First-principles data

r²SCAN+rVV10 run on CoCp2 adsorbed on Si(111), with one H on each top Si atom, adsorbed without dissociation, 0.87/nm² (remark: the gap nearly closes, so it's sensitive to the cell and method) finished: Bader net charge on the adsorbed molecule or its fragments = 0.13 e, VL shift upon adsorption = -0.74 eV, absolute net spin population of the adsorbate from Hirshfeld analysis = 0.82 Bohr magnetons
r²SCAN+rVV10 run on CH₄ on fluorinated monoclinic HfO₂(1̄11) with 18.3 F/nm², adsorbed without dissociation, 0.76/nm² (remark: the surface is metastable, as it has a lower form) finished: Bader net charge on the adsorbed molecule or its fragments = 0.02 e, VL shift upon adsorption = -0.11 eV
rev-vdW-DF2 run on Mo(CH2CHCH2)Cp(CO) adsorbed on Mo(111) finished: net adsorbate charge (Bader partitioning of the electron density) = -1.91 e, ΔΦ (after minus before adsorption) at one adsorbate per 1.55 nm² = -0.43 eV, ω_max of the adsorbate (harmonic) = 3170 cm⁻¹
r²SCAN+rVV10 run on TiF₄ on NH-terminated TiN(111), with 1 ML NH in the next-layer N sites, adsorbed without dissociation, 1.08/nm² (remark: an idealized termination) finished: Bader net charge on the adsorbed molecule or its fragments = -0.37 e, work function change upon adsorption = 2.33 eV
r²SCAN+rVV10 run on thiophene adsorbed on Ru(0001), with a quarter layer of O in hcp hollows (2×2), adsorbed without dissociation, 0.99/nm² (remark: partly dissociated, with a bond stretched by over 18%; a bond of the surface opens) finished: Bader net charge on the adsorbed molecule or its fragments = 0.40 e, work function change upon adsorption = -0.75 eV
rev-vdW-DF2 run on CH₃N(CH₂)CHCHN(CH₂)CH₂* on the Ni-terminated δ-Ni₂Si(100) surface (axes b < a < c) finished: net adsorbate charge (Bader partitioning of the electron density) = -0.22 e, ΔΦ (after minus before adsorption) at one adsorbate per 1.05 nm² = -1.09 eV, ω_max of the adsorbate (harmonic) = 3110 cm⁻¹
r²SCAN+rVV10 run on NH₂ on a Ge(100)-(2×1) slab whose dimers each hold one OH and one H, with all OH on the same side of the row, adsorbed without dissociation, 0.78/nm² (remark: at best metastable, as a reacted form is lower in r2SCAN+rVV10; a bond of the surface opens) finished: Bader net charge on the adsorbed molecule or its fragments = -0.50 e, VL shift upon adsorption = -0.09 eV, absolute net spin population of the adsorbate from Hirshfeld analysis = 0.01 Bohr magnetons
rev-vdW-DF2 run on CH₃C(C)CH₂(ads) on Al₃Ta(110) with Al termination finished: net adsorbate charge (Bader partitioning of the electron density) = -2.18 e, ΔΦ (after minus before adsorption) at one adsorbate per 1.4 nm² = -0.07 eV, ω_max of the adsorbate (harmonic) = 3013 cm⁻¹
r²SCAN+rVV10 run on CHF3 adsorbed on hydroxylated hexagonal La2O3(0001), with 10.0 OH per nm², coverage 0.83 per nm², intact (remark: one of several forms of this termination; the surface is metastable, as it has a lower form) finished: Bader net charge on the adsorbed molecule or its fragments = -0.05 e, VL shift upon adsorption = 0.32 eV
r²SCAN+rVV10 run on dichloro(tetramethylethylenediamine)cobalt adsorbed on α-cristobalite SiO2(101) with 4.9 single silanols per nm², adsorbed without dissociation, 0.61/nm² finished: Bader net charge on the adsorbed molecule or its fragments = 0.09 e, VL shift upon adsorption = 0.07 eV, absolute net spin population of the adsorbate from Hirshfeld analysis = 2.96 Bohr magnetons
r²SCAN+rVV10 run on NH₃ adsorbate on the clean (111) surface of rhodium, adsorbed without dissociation, 1.01/nm² finished: Bader net charge on the adsorbed molecule or its fragments = 0.18 e, work function change upon adsorption = -0.95 eV
rev-vdW-DF2 run on CH₃C adsorbed on the Al/Ni termination of NiAl(110) finished: net adsorbate charge (Bader partitioning of the electron density) = -1.30 e, ΔΦ (after minus before adsorption) at one adsorbate per 0.94 nm² = -0.25 eV, ω_max of the adsorbate (harmonic) = 2958 cm⁻¹
rev-vdW-DF2 run on PF adsorbate on a Ni/Si-terminated NiSi(010) slab (bulk axes b < a < c) finished: net adsorbate charge (Bader partitioning of the electron density) = -0.92 e, ΔΦ (after minus before adsorption) at one adsorbate per 1.16 nm² = 0.22 eV, ω_max of the adsorbate (harmonic) = 735 cm⁻¹
r²SCAN+rVV10 run on hydroxylated β-Ga₂O₃(010) (5.8 terminal + 5.8 bridging OH per nm²) with adsorbed ZnCl₂, adsorbed without dissociation, 0.73/nm² (remark: partly dissociated, with a bond stretched by over 18%) finished: Bader net charge on the adsorbed molecule or its fragments = -0.05 e, VL shift upon adsorption = 1.21 eV
rev-vdW-DF2 run on CHC adsorbed on the Al/Co termination of CoAl(110) finished: net adsorbate charge (Bader partitioning of the electron density) = -1.48 e, ΔΦ (after minus before adsorption) at one adsorbate per 0.91 nm² = -0.12 eV, ω_max of the adsorbate (harmonic) = 3025 cm⁻¹
rev-vdW-DF2 run on C₂H₅(ads) on TaSi₂(101̄2) with Si termination finished: net adsorbate charge (Bader partitioning of the electron density) = -0.66 e, ΔΦ (after minus before adsorption) at one adsorbate per 1.53 nm² = -0.37 eV, ω_max of the adsorbate (harmonic) = 3011 cm⁻¹